Q: What does r2SCAN give for the (01-12) surface of SnSi2N4 (space group R-3) (remark: may be polar)?
A: The surface energy is 2.4 J/m².